orthorhombic Zr2ZnN (Cmcm), (001) slab, t_film = 4.4 Å / r2SCAN+SOC (remark: doubtful: it includes the strain energy of another functional's geometry) / surface energy: 1.67 J/m2
tetragonal LaAuN (P4/nmm), (100) slab, t_film = 3.6 Å / PET-OMat-S (machine-learned potential) / surface energy: 0.84 J/m2